First-principles data

NbMoSi4 [C2/m], at 3 GPa / r²SCAN+D3(BJ) / electronic density of states near the Fermi level (within about 0.2 eV): 0.258 states/eV per atom
MgLa₄Cu [P4/mmm, no. 123] / BEEF-vdW (remark: doubtful) / electronic density of states near the Fermi level (within about 0.2 eV): 1.446 states/eV per atom
TaMo₂N₃ [Amm2, no. 38], in the unit cell of TaNb₂N₃ / r²SCAN / electronic density of states near the Fermi level (within about 0.2 eV): 0.550 states/eV per atom / ħω_p (directional average): 4.923 eV / direction-averaged resistivity scaling figure of merit (ρ_0λ): 9.155 10⁻¹⁶ Ω m²
Pb₂CuO₂F₂ [I4/mmm, no. 139], in the unit cell of Ba₂CuO₂F₂ / vdW-DF2 / electronic density of states near the Fermi level (within about 0.2 eV): 0.133 states/eV per atom
SnGe₅Si₂ [P3m1, no. 156] / r²SCAN-L / electronic density of states near the Fermi level (within about 0.2 eV): 0.042 states/eV per atom
YPtGe₃ [I4mm, no. 107] / PBEsol / electronic density of states near the Fermi level (within about 0.2 eV): 0.298 states/eV per atom / ħω_p (directional average): 4.597 eV / ω_p (basal plane): 5.269 eV / Drude plasma energy ħω_p along the c axis: 2.804 eV / direction-averaged resistivity scaling figure of merit (ρ_0λ): 19.15 10⁻¹⁶ Ω m² / in-plane ρ_0 × λ (⊥ c): 15.13 10⁻¹⁶ Ω m²
PdAg [Pmmn, no. 59] / LDA / electronic density of states near the Fermi level (within about 0.2 eV): 0.545 states/eV per atom / Fermi velocity averaged over the Fermi surface: 4.404 10⁵ m/s
HfNb₂Mo₅ [I4/mmm, no. 139] / PBEsol / electronic density of states near the Fermi level (within about 0.2 eV): 0.684 states/eV per atom / Hill shear modulus: 90.00 GPa / polycrystalline Young's modulus (Hill): 238.8 GPa / elastic tensor component C11: 399.0 GPa / elastic tensor component C12: 144.9 GPa / elastic tensor component C13: 145.2 GPa